| compound | symmetry | system | method | remark | net magnetic moment [μB per atom] |
|---|---|---|---|---|---|
| EuCoO$_2$ | Pbam | - | PBE+U | - | 0.0 |
| Sr2LaRuO6 | R-3 | - | AM05 | - | 0.3 |
| MgFeF$_4$ | Cmmm | -0.75% uniaxial strain parallel to [001] | PBE+U | - | 0.7 |
| CuMnZr2F11 | C2/m | - | DFT (r2SCAN) | - | 0.3 |
| CoWS$_2$Br$_2$ | - | two-dimensional crystal | DFT-PBE | doubtful | 0.2 |
| YV$_3$ZnO$_8$ | Cc | - | PBE+U | - | 0.3 |
| FeNiO$_2$ | C2/m | +0.5% uniaxial strain parallel to [010] | DFT-PBEsol | - | 0.0 |
| W$_3$CrN$_4$ | C2/m | external pressure of 10 GPa | DFT-PBEsol | - | 0.0 |
| AuCr2GaO4 | C2/m | -2% biaxial strain in the (001) plane | DFT-PBEsol | not the ground state | 0.7 |
| CrTiCN | R3m | +1% equibiaxial strain in (0001) | DFT-PBEsol | not the ground state | 0.4 |
| Ru$_3$Pb$_2$Se$_2$ | R$\bar{3}$m | - | DFT (r2SCAN) | - | 0.3 |
| MnCo$_4$Ni$_3$ | P$\bar{4}$m2 | - | DFT-PBE | - | 1.4 |
| LiCaTiH6 | F-43m | - | DFT (r2SCAN) | - | 0.1 |
| Cs2Fe2Cl3I3 | Cm | - | LAK | - | 0.8 |
| GdIr3 | Pm-3m | - | PBEsol+U | - | 1.7 |
| Co$_3$NiB$_2$ | Fmm2 | - | WC | - | 0.4 |